Computed values

When Ba2MnNiAs2N (space group P1) (spins 120° spiral) is calculated with optB86b-vdW (remark: doubtful: it includes the strain energy of another functional's geometry), the E − E(FM start) is 32.94 meV per Mn atom.
We ran r2SCAN on MnIr3Al2 intermetallic (space group P-3m1, #164) (spins up-up-down-down) (remark: doubtful) and found that its E − E(FM start) is 50.80 meV per Mn atom.
We ran optB86b-vdW on MnPd5Bi intermetallic (space group P4/mmm, #123) (spins up-up-down) (remark: doubtful) and found that its E − E(FM start) is 35.98 meV per Mn atom.
When MnIr3 intermetallic (space group I4/mmm, #139) (spins up-up-down) is calculated with LDA (remark: doubtful), the E − E(FM start) is -27.23 meV per Mn atom.
When manganese tin selenide (MnSnSe4) (space group P2/m, #10) (spins 90° spiral) is calculated with rVV10 (remark: doubtful), the E − E(FM start) is 11.39 meV per Mn atom.
We ran LDA on manganese aluminum boride MAB phase (space group Cmmm, #65) (spins 120° spiral) (remark: doubtful) and found that its E − E(FM start) is -0.001 meV per Mn atom.
We ran PBEsol on LaPdMnGe2 (space group I-4m2) (spins 120° spiral) (remark: doubtful) and found that its E − E(FM start) is 18.30 meV per Mn atom.
When Mn3Pt (space group Pm-3n) (spins up-up-down) is calculated with LDA (remark: doubtful), the E − E(FM start) is -8.069 meV per Mn atom.
When MnBPb (space group P21/m, #11) (spins up-up-down-down) is calculated with HSE12s (remark: doubtful: the result may owe much to the strain of another method's geometry), the E − E(FM start) is 76.08 meV per Mn atom.
When manganese palladium arsenide (MnPd5As) (space group P4/mmm, #123) (spins 120° spiral) is calculated with rev-vdW-DF2 (remark: doubtful), the E − E(FM start) is 81.25 meV per Mn atom.
We ran HISS on manganese copper selenide (Mn3Cu3Se8) (space group R-3m, #166) (spins 120° order) (remark: doubtful: the result may owe much to the strain of another method's geometry) and found that its E − E(FM start) is 140.5 meV per Mn atom.
When MnMoAs2 (space group Pmn21) (spins up-down-up-down) is calculated with HSE06 (remark: doubtful), the E − E(FM start) is 249.5 meV per Mn atom.
When Mn2GeCl6 (space group C2/m, #12) (spins up-up-down-down) is calculated with CAM-B3LYP (remark: doubtful: the k-mesh, or the interpolation on it, may be too coarse), the E − E(FM start) is -12.04 meV per Mn atom.
When MnSe (manganese selenide) (space group P63/mmc, #194) (spins 90° spiral) is calculated with HSE06 (remark: doubtful: the result may owe much to the strain of another method's geometry), the E − E(FM start) is -158.1 meV per Mn atom.
When MnSb4Se7 (space group C2/m) (spins up-up-down) is calculated with HSE06 (remark: doubtful), the E − E(FM start) is -1.901 meV per Mn atom.
We ran r2SCAN on ScMnAsO (space group P4/nmm, #129) (spins up-down-up-down) (remark: doubtful: it includes the strain energy of another functional's geometry) and found that its E − E(FM start) is -410.1 meV per Mn atom.
We ran WC on manganese titanium vanadium selenide (MnTiVSe4) (space group Cm, #8) (spins 90° spiral) (remark: doubtful: the cell may not be fully relaxed) and found that its E − E(FM start) is 10.53 meV per Mn atom.
When TaMnCo2 intermetallic (space group P4/mmm, #123) (spins up-up-down) is calculated with LDA (remark: doubtful), the E − E(FM start) is 18.14 meV per Mn atom.
We ran r2SCAN+SOC on manganese germanide (Mn3Ge) (space group Pm-3m, #221) (spins up-up-down) (remark: doubtful: it includes the strain energy of another functional's geometry) and found that its E − E(FM start) is -161.2 meV per Mn atom.
When thallium copper manganese chloride (Tl2CuMnCl6) (space group C2/m, #12) (spins up-up-down) is calculated with LDA (remark: doubtful), the E − E(FM start) is 61.94 meV per Mn atom.
We ran PBEsol on MnReIr8 intermetallic (space group P4/m, #83) (spins up-up-down) (remark: doubtful) and found that its E − E(FM start) is 16.11 meV per Mn atom.